C₁₉H₂₀O₄ (P1, No. 1) by r²SCAN+SOC -> r²SCAN bandgap including SOC 4.09 eV
Pd6CuIn3 (P21/m) by r2SCAN -> electric field gradient V_zz at Cu 1.61 ×10²¹ V/m², quadrupole asymmetry parameter for copper 0.48, Cu quadrupolar coupling constant C_Q (absolute value) 8.57 MHz, highest-frequency Cu NQR line 4.45 MHz
CaSc₂Ga₆ (Immm, No. 71) by r2SCAN -> absorption cross section per unit volume of a small sphere in water from 400 to 700 nm 9.6 μm²/μm³, absorption cross section per unit volume of a small sphere in water from 700 to 1350 nm 3.1 μm²/μm³
NpIr₂P₂ (P4/nmm, No. 129) by r2SCAN -> partial DOS of Np 6d states at E_F per eV and Np atom 0.24, partial DOS of Np 5f states at E_F per eV and Np atom 0.71, partial DOS of Ir 5d states at E_F per eV and Ir atom 0.16, partial DOS of P 3p states at E_F per eV and P atom 0.099
KTl₂BS₃ (P2₁/m, No. 11) by r²SCAN+rVV10 -> calculated lowest direct energy gap with spin–orbit effects 1.35 eV
BaCa₂MgNi (P4/mmm, No. 123) by r2SCAN -> real part ε_1 of the complex permittivity for 633 nm light -4.4, Im(ε) at 633 nm 13
Ti₅MoZn₄ (P4/mmm, No. 123) by r2SCAN -> partial DOS of Ti 3d states at E_F per eV and Ti atom 0.78, partial DOS of Mo 4d states at E_F per eV and Mo atom 0.63, partial DOS of Zn 3d states at E_F per eV and Zn atom 0.011
Ru₄Al₃Si (P4/mmm, No. 123) by r2SCAN -> elastic modulus c11 400 GPa, elastic modulus c12 162 GPa, elastic modulus c13 155 GPa, elastic modulus c33 384 GPa, elastic modulus c44 129 GPa, elastic modulus c66 132 GPa
AgCuF₃ (Imma, No. 74) by r2SCAN -> V/N 12.1 Å3/atom
TiNb₃Ga₂N₂ (P3m1, No. 156) by r2SCAN -> density of states at the Fermi energy 0.34 per eV per atom
LiSc2I6 (P-1) by r²SCAN+rVV10 -> hole effective mass m_h* at 7° from [010] 4.9 m_e, hole eff. mass (10° from a) 42 m_e
MnCuZnGa (F4̄3m, No. 216) by r2SCAN -> absorption cross section per unit volume of a small sphere in water from 400 to 700 nm 19 μm²/μm³, absorption cross section per unit volume of a small sphere in water from 700 to 1350 nm 7.7 μm²/μm³